a W vacancy in a stack of amorphous SiO2 between W(110) electrodes with 1.8 more O per nm², in the electrode's outer plane at interface 1, at a site bonded to 2 O + 8 W, 8.8×10¹³ per cm² by LAK (remark: one site in one model; only its sign was checked against measurements) → change in electron barrier height, ΔΦB,n (positive = higher EWF) 0.07 eV
gas-phase reaction AlMe2Et → AlHMe2 + C2H4 by ωB97M(2)//PBE0-D3(BJ) (remark: the same calculation in ωB97M-V missed its lab check) → single-step barrier height in enthalpy at 298 K 133.9 kJ/mol
dissociative attachment process e + IrF6 → F + IrF5⁻ in the gas phase by PBE0-D3(BJ)//ωB97X-D3(BJ) (remark: not checked against measurements; includes a large, rough spin-orbit shift) → 0 K thermochemical threshold energy -1.66 eV
wurtzite AlN doped with 41.7% Sc on the cation sites, (0001) film at +1% biaxial strain, one quasi-random Al28Sc20N48 cell, single domain by r2SCAN+rVV10 (remark: functionals disagree widely) → clamped-ion contribution to the piezoelectric constant e33 -0.41 C/m2, internal-strain term of e33 3.80 C/m2
reaction NbF5(g) + SiHCl3(g) → Nb(SiCl3)F4(g) + HF(g) by PW6B95-D3(BJ)//ωB97X-D3(BJ) (remark: not checked against measurements) → enthalpy change from reactants to products at 298 K 152.1 kJ/mol
alpha-Al2O3, interstitial Ar by r2SCAN (remark: the guest may have taken a host atom's site; this charge state isn't settled) → dNN(Ar–Al) at q = +4 2.19 Å
the gas-phase dissociative ionization e⁻ + NHEt → CH2=NH + CH3⁺ + 2 e⁻, parent molecule: ethylaminyl radical by B2GP-PLYP-D3(BJ)//ωB97X-D3(BJ) (remark: not checked against measurements) → 0 K thermochemical threshold energy 10.61 eV
Si(001)-(2×1) surface terminated with hydrogen except at the reaction site, band of the umbrella of SnH3 bonded to Ge (one mode per cell) at the reacting site after the step SnH4(g) → SnH3* + H* (at the two atoms of one dimer (bare Ge and bare Ge)), 2.4 nm² cell by rev-vdW-DF2 (remark: the product may have lower forms) → vibrational frequency in the harmonic approximation 620 1/cm
AlMe2Cl adsorbed on GaN(10-10), with one F on each top Ga and one H on each top N, coverage 1.01 per nm², intact by r2SCAN+rVV10 (remark: at best metastable, as a reacted form is lower in r2SCAN+rVV10) → q_ads (Bader, net) 0.09 e, ΔE_vac on adsorption 0.15 eV
β-Si3N4(0001) with 6.0 NH2 and 6.0 NH per nm², band of the rock of CH2 bonded to C and Si (mixed with the rock of CH3 bonded to C; the higher in wavenumber of 2 such; one mode per cell) at the reacting site after the step N-H* + Si(nPr)Cl3 → N-Si(nPr)Cl2* + HCl, 1.5 nm² cell by PBEsol (remark: not checked against measurements; the product may have lower forms; rough, from few k-points) → IR intensity per cell summed over both in-plane directions 35 km/mol
Al at the coincidence interface of Mo(110) with O-terminated α-quartz SiO2(0001), one solute atom per 1.19 nm², matched at 17:6 surface cells, rotated by 4.7°, SiO2 strained by -0.9% and -4.3% by r2SCAN (remark: not checked against measurements; an idealized interface, with no sites tried inside the SiO2; the partner has distorted; the conductor would break within itself first; the fracture surfaces are metastable; the bare oxygen-rich face may have a lower form) → free-surface segregation energy in molybdenum, solute on the Mo fracture surface, referenced to a bulk substitutional site (negative if bound) -0.94 eV
organosilicate glass (SiCOH) with CH2 as a quarter of its bridges (modelled as Si32C16O48H32), reaction Si-C + H2 → Si-H + H-C of one molecule with one Si-C bond, mean over 3 typical bonds by r2SCAN+rVV10 (remark: barely checked against measurements; the glass is a bond-switching model; probably about 0.2 eV too low, to judge by coupled cluster on molecules) → energy of the transition state with respect to the separated reactants (free molecule and glass) 2.96 eV, ΔE‡ relative to the molecule's lowest minimum beside the bond 3.04 eV